When PbBrCl (Cmmm, #65) (superlattice period 1 + 1) is calculated with GGA-PBE, the average distance from Cl to its 3 nearest neighbors is 2.933 angstrom.